Computed values

InGaAlN3 (space group P3m1, trigonal), -1.5% (0001) biaxial strain by MACE-MPA-0 (machine-learned potential) => energy relative to the unstrained cell 6.520 meV/atom, mean in-plane stress, positive in tension -5.673 GPa